Calculated properties

an O vacancy with added S near the interface of amorphous HfO2 on amorphous In2O3, 1.0 Å into the amorphous HfO2 from interface 1 | HISS (remark: one site in one model; a lower structure may be missing; includes a wider rearrangement of the stack; its depth differs with its charge; not checked against measurements) | S binding energy with E_F at the valence band edge of a-In2O3 (free-atom reference, positive = bound) 9.91 eV | E_bind of S (isolated-atom reference, positive = stable against loss of the atom), E_F at mid-gap of amorphous In2O3 3.99 eV
O vacancy with added S near the HfO2/Si(001) interface, depth 0.3 Å into a-HfO2 above interface 1, the upper Si(001) face | r2SCAN meta-GGA (remark: one site in one model; the defect moves or rebonds away from this site; a nearby site is lower; includes a wider rearrangement of the stack; not checked against measurements) | binding energy E_b with respect to a free S atom (E_F at the Si VBM, E_b > 0 if bound) 5.57 eV